DFT results

Formula & Symmetry & System & Theory & Remark & Result \\
\hline
tungsten monocarbide (WC) & P$\bar{6}$m2 & osmium interstitial (Os$_{i}$) & DFT (r2SCAN) & not checked against measurements & solution energy (against bulk Os) 12.01 eV \\
SiH2(NHtBu)2 adsorbed on hydroxylated β-Ga2O3(010), with 5.8 terminal OH and 5.8 bridging OH per nm² & - & coverage 0.49 per nm², intact & r2SCAN+rVV10 & - & shortest hydrogen bond (O-H···N, from the surface's H to the acceptor) 2.02 Å; largest change in Si-H bond length on adsorption 0.032 Å; largest change in Si-N bond length on adsorption -0.022 Å; largest change in C-N bond length on adsorption 0.016 Å \\
antipolar o-Hf$_{0.5}$Zr$_{0.5}$O$_2$ (211) film (Pbca, freestanding, 5 cation layers thick) & - & top and bottom each with 4 NH instead of O per 90 Å² cell, alternating atomic layers of Hf and Zr, (hkl) in the 10.0 × 5.2 × 5.1 Å setting & LDA on r2SCAN+rVV10 geometries & not checked against measurements; sensitive to the arrangement of H & magnitude of the difference between its faces' vacuum levels 0.04 eV \\
diamond-cubic germanium & - & antimony-oxygen pair (Sb$_{Ge}$–O$_{i}$), +1 charge state, lattice parameters fixed at experimental values & DFT (r2SCAN) & such values missed their lab check; one k-point can split like atoms by about 0.3 eV & initial-state Ge 2p binding-energy shift from the perfect crystal (one atom 4.4 Å from the defect's centre) 0.25 eV; initial-state Ge 2p binding-energy shift from the perfect crystal (one atom 4.8 Å from the defect's centre) 0.24 eV; initial-state Ge 2p binding-energy shift from the perfect crystal (one atom 5.0 Å from the defect's centre) 0.10 eV; initial-state Ge 2p binding-energy shift from the perfect crystal (one atom 5.4 Å from the defect's centre) 0.15 eV \\
clean C54-TiSi$_2$(001) & - & O atom (bonded to Si and Ti of the surface) of reacted SOCl2 (split into S (on Si and Ti), O (on Si and Ti) and 2 × Cl (on Ti)), coverage = 0.64/nm2 & r2SCAN on r2SCAN+rVV10 geometries & the thin slab distorts; the surface is metastable, as it has a lower form; other products may be lower & Bader charge of O (ground state) -1.42 e; Bader charge of O (with the core hole, counting its charge) -0.90 e; adsorbate's gain of Bader electrons with the core hole (which overstates the charge transfer) 0.53 \\
the reaction Al(CH3CH(CH2)CH3)2(EtCp)* → Al(CH3CH(CH2)CH3)(EtCp)* + CH3CH(CH2)CH3* on Al-terminated RuAl(100) & - & - & harmonic transition-state theory on r2SCAN+rVV10//rev-vdW-DF2 & the same calculation in rev-vdW-DF2 missed its lab check on barriers; an adsorbate's ring lies on the surface, and has nearly left its metal & log10 of the forward rate constant in s⁻¹ (200 °C) 7.0; log10 of the forward rate constant in s⁻¹ (300 °C) 7.8; log10 of the forward rate constant in s⁻¹ (400 °C) 8.3 \\
amorphous GaZnO_x (Ga/Zn = 1/2) & - & H atom (neighbours Zn at 1.70 Å (which has 3 O), Zn at 1.73 Å (2 O); nearest O at 2.75 and 2.79 Å) at an O vacancy holding two H (charge 0; as two H on metals; the missing O was bonded to 4 Zn; nearest metals Zn at 1.6 Å, Zn at 1.8 Å, Zn at 2.3 Å, Zn at 2.6 Å and Zn at 3.4 Å) & HSE06 on r2SCAN geometries & such values missed their lab check, which had only other elements; a learned potential made the glass & quadrupole coupling C_Q of ²H 0.057 MHz; field-gradient asymmetry η 0.43 \\
amorphous HfO$_2$ with a surface fluorine density of 6.7 nm⁻² & - & C atom (bonded to 3 H and C) of intact adsorbed EtSH, coverage = 0.84/nm2 & HSE06 ΔSCF on r2SCAN+rVV10 geometries & not checked against measurements; one small patch, and a learned potential made the glass; the surface is metastable, as it has a lower form & core-level C 1s binding-energy shift (relative to C bonded to 3 H and C in gaseous EtSH) -0.27 eV \\
wurtzite GaN & P63mc & F on N's site next to Ge on Ga's site, net spin 0 μB at charge +3 and 1 μB at charge +2 & hybrid DFT (HSE06) & one charge is never the lowest (negative U); the pair isn't bound at some charges; from an extrapolated curve; such values missed their lab check & relaxation energy (charge +2, from the geometry of charge +3) 1.67 eV \\
bulk diffusion of Th in Ir & - & - & r2SCAN+rVV10 & the same calculation in r2SCAN missed its lab check & energy of the substitutional Th above the most stable state of Th there 0.00 eV; energy of the pair of substitutional Th and a vacancy on Ir sites above the most stable state of Th there 0.62 eV \\
monoclinic zirconium oxide & P2$_1$/c & nitrogen-yttrium pair (N$_{O}$–Y$_{Zr}$), charge-state-specific ground-state geometry & DFT (r2SCAN) & not checked against measurements & relaxation volume (charge +1, Fermi level at the valence band top) 9.9 Å³; relaxation volume (charge +1, Fermi level at the conduction band bottom) 10.0 Å³ \\
α-cristobalite SiO2(101) with 4.9 single silanols per nm² & - & reaction Zr-O-H* + Zr(NMe2)4 → Zr-O-Zr(NMe2)3* + HNMe2 (next cycle's ligand exchange; following O-H* + ZrCl4 → O-ZrCl3* + HCl and then O-ZrCl3* + H2O → O-ZrCl2(OH)* + HCl and then O-ZrCl2(OH)* + H2O → O-ZrCl(OH)2* + HCl and then O-ZrCl(OH)2* + H2O → O-Zr(OH)3* + HCl; the grafted Zr is bonded to one O and one OH of the surface), 1.63 nm² cell & r2SCAN+rVV10 & - & highest occupied level of the slab (after the step, with any gaseous product gone, relative to vacuum) -4.92 eV; lowest unoccupied level of the slab (after the step, with any gaseous product gone, relative to vacuum) -1.51 eV; change in the cell's outward dipole (after the step, with any gaseous product gone, from the surface before the step) 0.06 e Å \\
amorphous InGaO_x (In/Ga = 1/1) & - & O atom (bonded to 2 In and 1 Ga; 3.27 Å from the defect) at an O vacancy (charge +2; the missing O was bonded to 3 In; nearest metals In at 2.7 Å, In at 2.7 Å, Ga at 2.8 Å, In at 2.9 Å and In at 3.2 Å) & DFT (r2SCAN) & not checked against measurements; a learned potential made the glass; without the cell's charged background, about 0.2 eV higher per unit of positive charge; with the core hole its sign may differ & initial-state O 1s binding-energy shift (relative to its element's mean in the defect-free film) -0.30 eV; initial-state O 1s binding-energy shift (relative to the same atom without the defect) 0.16 eV \\
GaF3(01-12) with one added GaF3 unit & - & reaction Ga(OCH3)* + F* + CH3OH(g) → Ga(OCH3)2* + HF(g) at the added Ga atom (originally bonded to 6 F), 2.01 nm² cell & RPBE//r2SCAN+rVV10 & not checked against measurements; a state may be metastable & reaction energy of the ligand's uptake 0.10 eV \\
boron nitride (BN) & F$\bar{4}$3m & vacancy on the boron sublattice (V$_{B}$), spin-polarized, total moment 2 μB at charge state +1 and 3 μB at charge state 0, not the lowest-energy structure but a metastable one at charge state +1 & DD-r2SCAN + one-dimensional multiphonon theory with HSE06 coupling & may be a broken-symmetry spin state; such values missed their lab check badly, and real capture can be far faster & direct multiphonon capture cross-section at 300 K (hole capture at charge 0) 1.5e-15 cm² \\
a-InGaZnO$_4$ model prepared by cooling at 3 K/ps & - & O atom (bonded to 3 In and 1 Zn; 2.66 Å from the defect) at an O vacancy with one H 4.4 Å away (charge +1; as H on metal; the missing O was bonded to 2 Ga and 1 Zn; the metals nearest to the vacant site are Ga at 1.8 Å, Ga at 2.0 Å, Zn at 2.7 Å, Zn at 2.9 Å and Zn at 3.2 Å) & DFT (r2SCAN) & such values missed their lab check; a learned potential made the glass & quadrupole coupling C_Q of ¹⁷O -1.46 MHz; field-gradient asymmetry η 0.47 \\